When a vacancy–C defect pair (V_Al–C_Al) in corundum (Al2O3) (charge +1, spin 3/2, about C1 symmetry, nucleus: O with 4 Al at 1.86 to 2.04 Å, 9.98 Å from the atom with the most spin) is calculated with HSE06 (remark: a state with opposed spins is lower; the ground state is unsure), the principal ¹⁷O hyperfine value (smallest in size) is -1.46 MHz, the principal ¹⁷O hyperfine value (middle in size) is -1.48 MHz, the principal ¹⁷O hyperfine value (largest in size) is -25.4 MHz and the core-polarization part of the isotropic ¹⁷O hyperfine coupling is 6.52 MHz.

We ran HSE06 on a La–C defect pair (La_Hf–C_O) in m-HfO2 (charge 0, spin 1/2, on the O site with 4 Hf at a mean 2.20 Å, about C1 symmetry, nucleus: O with 1 C at 1.40 Å and 3 Hf at 2.21 to 2.38 Å, 1.4 Å from the atom with the most spin) and found that its principal ¹⁷O hyperfine value (smallest in size) is 9.00 MHz, its principal ¹⁷O hyperfine value (middle in size) is 10.6 MHz, its principal ¹⁷O hyperfine value (largest in size) is -87.9 MHz and its core-polarization part of the isotropic ¹⁷O hyperfine coupling is 27.2 MHz.